First-principles data

Calculations on Cl$_{5}$Cs$_{2}$V (P4/mmm) with r2SCANh yield a r2SCANh band gap of 2.43 eV and a r²SCANh direct–fundamental gap difference of 0.07 eV. With r2SCANh, we obtain for Na$_{2}$AcCmPo$_{4}$ (I$\bar{4}$m2) a r2SCANh band gap of 2.15 eV and a r²SCANh direct–fundamental gap difference of 0.00 eV. With r2SCANh, we obtain for Mg2FeO4 (C2/m) a r2SCANh band gap of 2.09 eV and a r²SCANh direct–fundamental gap difference of 0.12 eV. With r2SCANh, we obtain for FeNaO$_{4}$Y$_{2}$ (P$\bar{3}$m1) a r2SCANh band gap of 1.12 eV and a r²SCANh direct–fundamental gap difference of 0.00 eV. Calculations on Na3Fe5O8 (P-4) with r2SCANh yield a r2SCANh band gap of 1.47 eV and a r²SCANh direct–fundamental gap difference of 0.30 eV. With r2SCANh, we obtain for Sr2MnO4F2·H2O (P-421m) a r2SCANh band gap of 1.44 eV and a r²SCANh direct–fundamental gap difference of 0.08 eV. Calculations on Cs2KMnCl6 (I4/mmm) with r2SCANh yield a r2SCANh band gap of 1.31 eV and a r²SCANh direct–fundamental gap difference of 0.03 eV. With r2SCANh, we obtain for F$_{7}$K$_{2}$Mn$_{2}$Rb (I4/mmm) a r2SCANh band gap of 4.61 eV and a r²SCANh direct–fundamental gap difference of 0.05 eV.